Calculated properties

Y2Pd5Cu5 in Pmmm, Ni substituting for Pd (next to 4 Cu, 5 Pd and 3 Y), 1 in 10 by PET-OMat-S (machine-learned potential) => substitution energy 0.60 eV
MgAg6Al in #123, Cd dopant on an Al site (Cd_Al), substituted fraction x = 1/4 by HSE06 => DOS within ~0.4 eV of EF 0.249 states/eV per atom
Sr2Ga3 in Cmcm by r²SCAN+D3(BJ) => atomic volume 27.3 Å3/atom
RhZnSb in #216, neutral vacant Rh site (Va_Rh), 24 atoms per supercell, pure elements as reference by HSE06 (remark: doubtful: it includes the strain energy of another functional's geometry) => E_form 1.55 eV
(010) TlHfS2F surface in #11, 12.7 Å thick film by HSE06 => CBM depth below vacuum 3.91 eV
In2GaAlAs4 in #160, neutral Ga-on-Al antisite (Ga_Al), 32 atoms per supercell, pure elements as reference by MACE-MPA-0 (machine-learned potential) => E_form 0.25 eV
ScZrAl in #107 by PBEsol => frequency of the lowest Γ-point optical mode (negative values denote imaginary frequencies) 175.1 cm^-1
Ca6Sc2N2Bi3Sb in #5 by GAM => DOS within ~0.4 eV of EF 0.145 states/eV per atom, Ca3ScNSb2–Ca3ScNBi2 mixing energy (Immm endmembers as reference) 2.599 meV/atom
(100) BaMg3Ga2 surface in #12, 7.7 Å thick film by r²SCAN => work function φ 3.16 eV
Au2Cu3InSn6 in #164 by PBEsol (remark: without LO-TO splitting) => highest phonon wavenumber at q = 0 (without LO–TO splitting) 208 cm^-1
InS in #166, nanosheet, 4 layers thick by PET-MAD-S 1.6+D3(BJ) (machine-learned potential) => cleavage energy 0.32 J m-2
Fe6Co3Pt4Ni3 in #65, Cr dopant on a Fe site (Cr_Fe) (next to 2 Co, 4 Fe, 2 Ni and 4 Pt), substituted fraction x = 1/12 by HSE06 (remark: doubtful: it includes the strain energy of another functional's geometry) => substitution energy 0.97 eV
HfSc2MnRu2 in I4/mmm by PBEsol+DMFT => computed bandgap 0.00 eV
Y3MnAl3Si2 in P-62m by PBEsol (remark: not the ground state) => cell parameter a 6.825 Å, lattice parameter c 4.170 Å, theoretical density 4.529 g cm⁻³, average nearest-neighbor distance ⟨dNN⟩ 2.705 Å, shortest interatomic distance 2.630 Å
RhSbO4 in #14 by PBEsol => isotropic aggregate VS 3.703 km s⁻¹, Debye temperature from elastic wave velocities 550.2 K
(100) LaCuCoP2 surface in #119, 3.9 Å thick film by rMS-RPBEl => computed bandgap 0.00 eV
CaCu3O4 in Pm-3n, neutral Ca vacancy, 32-atom cell by HSE06 => DOS within ~0.4 eV of EF 0.298 states/eV per atom
α-FeSi2, Ta dopant on a Fe site (Ta_Fe), substituted fraction x = 1/8 by BEEF-vdW => substitution energy 2.44 eV
NbSe2IBr in #2, S dopant on an I site (S_I), substituted fraction x = 1/6 by rVV10 => substitution energy 0.84 eV
TiNb3Co7Cu in #8 by r²SCAN => DOS within ~0.4 eV of EF 1.284 states/eV per atom
ZrTiAg, (101) film, about 10 Å thick, with Au for the outermost Ag by PBEsol => work function φ 4.04 eV
BeZnS2, thin (010)-oriented layer, ~7 Å slab cut parallel to {110} of the cubic parent structure, with Te occupying the outermost S sites by HSEsol => ionization potential (IP) 5.74 eV
Sc4S5Se in C2/m, (010) surface, 5.5 Å film by r²SCAN => computed lowest direct bandgap 0.881 eV
LiTiPtAl in P4/nmm by PBEsol+DMFT => largest lasting magnetic moment of any d shell in the paramagnetic regime 0.141 Bohr magnetons, highest instantaneous on-site magnetic moment of the d electrons 1.636 Bohr magnetons, quasiparticle mass renormalisation 1.155
HfSiGe5C7 in Cm by PET-OMAD-S (machine-learned potential) => atomic volume 12.2 Å3/atom
ScHfPd6 in #123, Cu dopant on a Pd site (Cu_Pd) (next to 8 Pd and 4 Sc), substituted fraction x = 1/24 by r²SCAN+rVV10 (remark: doubtful) => substitution energy 0.61 eV
(100) InAu3Sn surface in #59, 3.7 Å thick film by r²SCAN => work function φ 4.50 eV
La9ScSn2 in #123, Al dopant on a Sn site (Al_Sn), substituted fraction x = 1/4 by r²SCAN+SOC => DOS within ~0.4 eV of EF 1.262 states/eV per atom
TiMoNi2Al4 in Pmm2, neutral Al vacancy (next to 6 Al, 2 Mo, 2 Ni and 2 Ti), 32-atom cell, from the pure elements by HSE06 (remark: doubtful: it includes the strain energy of another functional's geometry) => E_form 1.95 eV
(010) BaBi2O6 surface in #70, 4.0 Å thick film by HSEsol => ionization potential (IP) 7.84 eV
Ga7P4As3 in #44, Al dopant on a Ga site (Al_Ga) (next to 3 As and 1 P), substituted fraction x = 1/14 by HSE06 (remark: doubtful: it includes the strain energy of another functional's geometry) => substitution energy -0.34 eV
Zr2Rh2Ag in #127 by PBEsol+DMFT => computed bandgap 0.00 eV